{"formula": "w-aluminum nitride", "case": "defect pair of a substitutional scandium impurity at the aluminum site and a substitutional hafnium impurity at the aluminum site (ScAl–HfAl), charge -1, spin 1, about Cs symmetry, nucleus: Al with 4 N at 1.84 to 1.89 Å, 3.24 Å from the atom with the most spin, mean of 2 alike", "xc": "DD-PBE0 on HSE06 geometries", "e²qQ/h of ²⁷Al [MHz]": 2.71, "∫(ρ↑ − ρ↓) dV over the atom's Voronoi cell [electrons]": 0.011}